First-principles data

At the TPSS level, Pt6 Sn1 Zr1 (Fm-3m, No. 225) (remark: doubtful: it includes the strain energy of another functional's geometry) shows an enthalpy of mixing ΔH_mix from the Pm-3m end members ZrPt3 and SnPt3 of 30.40 meV/atom.